First-principles data

When Au2ClF3 (space group C2, monoclinic) (shear strain of +1.8% between the [001] and [010] directions) is calculated with r²SCAN+D3(BJ), the avg. NN distance r_NN is 2.105 angstrom, the shortest F–neighbor distance in the first coordination shell is 2.018 angstrom and the maximum distance from F to its first-shell neighbors is 2.209 angstrom.